First-principles data

- Mg$_{3}$Cd$_{3}$S$_{4}$Te$_{2}$ (P3m1): HISS mean electron mass 0.22 m_e
- K$_{2}$CdSiTe$_{4}$ (I$\bar{4}$2m): r2SCAN mean electron mass 0.37 m_e
- LiTaIrAl (F$\bar{4}$3m): MVS mean electron mass 0.38 m_e
- KLi$_{2}$Sb (Fm$\bar{3}$m): PBEsol mean electron mass 0.47 m_e
- In2Al5Sb7 (R3m): optB88-vdW mean electron mass 0.06 m_e
- YHBr$_{2}$ (P6$_{3}$/mmc): HSE06+D3(BJ) mean electron mass 0.90 m_e
- Sr$_{4}$Ca$_{2}$P$_{3}$At$_{3}$ (C2/m): r2SCAN (remark: doubtful) mean electron mass 0.47 m_e
- ordered Hf$_{0.5}$Zr$_{0.25}$Ti$_{0.25}$SSe (P1): rVV10 (remark: doubtful: the gap is so narrow that the bands may be inverted) mean electron mass 0.57 m_e
- BaRaCaSO$_{6}$ (F$\bar{4}$3m): PBEsol+D3(BJ) mean electron mass 0.50 m_e
- Ca4BiTe2I (I4/mmm): HSE06 mean electron mass 0.33 m_e
- MgZn2S2Te (Imm2): BEEF-vdW mean electron mass 0.17 m_e
- Ge$_{3}$Ga$_{3}$Sb$_{3}$SeS$_{2}$ (P31m): r2SCAN+D3(BJ) mean electron mass 0.24 m_e
- AlB$_{4}$P$_{3}$As$_{2}$ (R3m): GFN1-xTB (tight binding) mean electron mass 0.44 m_e
- IrAgCs2Cl6 (No. 164): LDA+SOC mean electron mass 1.38 m_e
- LuGaSe$_{2}$ (R$\bar{3}$m): TASK mean electron mass 0.61 m_e
- ordered Mg$_{0.75}$Cd$_{0.25}$O (P$\bar{6}$m2): BEEF-vdW mean electron mass 0.30 m_e
- KNa$_{2}$TlBr$_{3}$Cl (Pm): r2SCAN mean electron mass 0.72 m_e
- ScPS$_{2}$ (Cm): rev-vdW-DF2 mean electron mass 0.49 m_e
- ordered Zn$_{0.5}$Cd$_{0.5}$Br$_{2}$ (P222$_{1}$): OFR2 mean electron mass 0.39 m_e
- InGaAlSb$_{3}$ (P3m1): mBJ mean electron mass 0.06 m_e
- Hf$_{2}$SnS$_{3}$Se$_{3}$ (R3): vdW-DF3-opt2 (remark: doubtful: the gap is so narrow that the bands may be inverted) mean electron mass 0.57 m_e
- Rb2PdTeSe (Imm2): r2SCAN mean electron mass 0.54 m_e
- La$_{2}$CdPbO$_{4}$Br$_{2}$ (Amm2): SG4 mean electron mass 0.94 m_e
- Ga$_{2}$AlB$_{2}$Sb$_{5}$ (Cm): r2SCAN+D3(BJ) mean electron mass 0.30 m_e